a bilayer of α-In2Se3-type Al2Te3 (fourfold side up) on α-In2Se3-type Al2Te3 (fourfold side down) with its upper layer shifted 5/12 of the cell's long diagonal from AbBcA AbCcA stacking, sites lettered from the bottom, anions in capitals, AbBcA BcAaB is at 1/3 by r2SCAN+rVV10 (remark: not checked against measurements) => energy above the AbBcA BcAaB stacking 10.99 meV per unit cell, vdW gap d_vdW (atomic plane to atomic plane) 3.543 Å
zinc-blende BAs, Y_B, q = +2, with off-site relaxation of the yttrium atom by r2SCAN meta-GGA (remark: rough, as its electronic state depends on the k-points) => Y off-centering distance d_off 0.97 Å
amorphous InGaZnO₄ surface with OH at an areal density of 6.9 nm⁻², O atom (in a molecule with no bond to the surface; bonded to C; one of 6 alike) of intact adsorbed W(CO)6, adsorption density 0.86 nm⁻² by r2SCAN on r2SCAN+rVV10 geometries (remark: one small patch, and a learned potential made the glass; the surface is metastable, as it has a lower form) => Q_Bader of O (ground state) -1.14 e, q_Bader(O) with the core hole (hole charge included) -0.69 e, number of electrons gained by the adsorbate on core-hole formation from Bader analysis, which overestimates the charge transfer 0.06, range of initial-state O 1s core-level shifts among like atoms (max − min) 0.10 eV
aqueous oxidation of the Si-Si bond of SiF3-SiH2PH2 (a cluster model of phosphorus-doped silicon) by HO2⁻, 3 more waters included explicitly, 1 mol dm⁻³ etchant, oxidation proceeds stepwise by PBE0-D3(BJ)/SMD//B3LYP-D4 (remark: this method missed its lab check) => ΔGRC relative to isolated reactants (T = 25 °C) 21.3 kJ/mol, free energy ΔG of the reaction intermediate referenced to infinitely separated reactants (adduct, 25 °C) -53.3 kJ/mol, Gibbs energy of the second transition state relative to the separated reactants (2 Si-O bonds form, Si-Si breaks, O-O breaks and H transfer, 25 °C) -31.7 kJ/mol, product-complex free energy at 25 °C, referenced to the free reactants -580.4 kJ/mol